{"compound": "sapphire (Al₂O₃)", "system": "carbon at the aluminum position complexed with interstitial oxygen, charge -3, C1 symmetry, local vibrational mode: the 2nd highest of 3, mainly a stretch of O-C", "method": "r2SCAN meta-GGA", "remark": "its lab check passed, but had no case like this", "harmonic frequency [cm^-1]": 1553, "harmonic vibrational wavenumber after ¹²C → ¹³C isotopic substitution of the defect's C [cm^-1]": 1515, "¹⁸O-labelled mode wavenumber in the harmonic approximation (label replacing the ¹⁶O of the defect) [cm^-1]": 1550, "harmonic frequency ω with an O atom 1.27 Å away from the defect's C labeled as ¹⁸O instead of ¹⁶O [cm^-1]": 1525}